Crystal	Symmetry	Method	Result
Ni(SCN)$_2$	#12	r²SCAN+rVV10	E$_{exfol}$ 15.3 meV/Å²; exfoliation energy per unit area without the van der Waals term 3.58 meV/Å²
La2Zn2O5	C2/c	HSE06	calculated E$_g$^dir 4.09 eV